DFT results

| Compound | Space group | System | Functional | Remark | Work function [eV] |
|---|---|---|---|---|---|
| LaSc₅Zn₄ | - | thin film exposing the (101) face, roughly 10 angstroms thick, using the ordered phase's crystallographic axes, outermost scandium atoms replaced by hafnium | PBEsol | - | 3.7 |
| TiTa₂W₂Mo₄ | C2/m, #12 | (100) face, film 12.8 angstroms in thickness | HISS | - | 4.4 |
| FeGe2 | I4/mcm | (100) surface, 5.8 Å film | PBEsol | - | 4.5 |
| NiPS | P2₁/c, #14 | (010) face, film 8.2 angstroms in thickness | SOGGA | - | 5.2 |
| Ni₃Cu | R3̄m, #166 | (112̄0) face, film 4.9 angstroms in thickness | PBEsol | - | 4.5 |
| Ca₂LaAu₂ | - | thin film exposing the (101) face, thickness: approx. 8 Å, indexing: ordered cell | r²SCAN | - | 2.9 |
| Zr₂Nb | - | thin film exposing the (100) face, ~8 Å thick, outermost Nb replaced by V | r²SCAN | - | 3.3 |
| Sc₆SiTe₅ | C2/m, #12 | (010) face, film 6.1 angstroms in thickness | r²SCAN | - | 3.3 |
| TaRhCoZn | F4̄3m, #216 | (110) face, film 8.5 angstroms in thickness | r²SCAN | doubtful | 4.6 |
| TiV₂Mo | - | thin film exposing the (110) face, thickness: approx. 9 Å | HISS | - | 4.6 |
| RuRhPtAl3 | Amm2 | (010) surface, 6.2 Å film | LDA | - | 4.9 |
| NiHfAs₂ | P4/nmm, #129 | (100) face, film 9.5 angstroms in thickness | PBEsol | - | 4.5 |
| IrF3 | R-3c | (10-10) surface, 4.3 Å film | r2SCAN+rVV10 | doubtful | 7.4 |
| Zr₃TaSe₈ | - | nanosheet | r²SCAN | - | 5.1 |
| InSn₃ | - | thin film exposing the (0001) face, ~11 Å thick, outermost In replaced by Pb | r²SCAN | - | 4.1 |
| Y2CoAg | P4/mmm | (110) surface, 4.7 Å film | LDA+SOC | - | 3.1 |
| HfTaC₂ | P4/nmm, #129 | (001) face, film 9.0 angstroms in thickness | optB88-vdW | - | 3.6 |
| TaMo₂Se₆ | Cm, #8 | nanosheet, 1L | rVV10 | - | 5.4 |
| CaAuAl | P4/nmm | (100) surface, 19.3 Å film | r²SCAN | - | 3.6 |
| YPtSn | P6̄2m, #189 | (101̄0) face, film 6.4 angstroms in thickness | SOGGA | - | 3.4 |
| Mg₂Pd₄In₃ | P3̄m1, #164 | (112̄0) face, film 9.1 angstroms in thickness | r²SCAN | - | 4.3 |
| Mg₆AuGa | I4/mmm, #139 | (100) face, film 9.8 angstroms in thickness | HSE06 | - | 3.8 |
| Y₃AuZn₂ | P3̄m1, #164 | (112̄0) face, film 12.5 angstroms in thickness | HSE06 | - | 3.6 |
| CoPtNi₂Si₅ | P3m1, #156 | (112̄0) face, film 3.7 angstroms in thickness | HSE06 | - | 4.5 |
| vanadium monoxide | P4/nmm, #129 | (100) face, film 12.6 angstroms in thickness | r2SCAN+D3(BJ) | - | 3.1 |
| HfZrCuSi₄ | - | thin film exposing the (001) face, roughly 7 angstroms thick, using the ordered phase's crystallographic axes, outermost copper atoms replaced by gold | HSE06 | - | 4.5 |
| MgLaCuGa2 | I-4m2 | (100) surface, 8.5 Å film | PBEsol | - | 3.2 |
| TiTaMnIr | - | (110) film, about 9 Å thick, with Co for the outermost Ir | LDA | doubtful | 4.7 |
| CuClI | P1̄, #2 | (100) face, film 12.0 angstroms in thickness | MVS | - | 6.6 |
| CrMnAl₂ | - | thin film exposing the (110) face, ~10 Å thick, outermost Al replaced by Cd | PBEsol | - | 4.5 |
| La₅NS₄ | R3̄m, #166 | (010) face, film 7.9 angstroms in thickness | HSE06 | - | 2.0 |
| Zr₄RhGa | I422, #97 | (100) face, film 16.6 angstroms in thickness | PBEsol | - | 3.4 |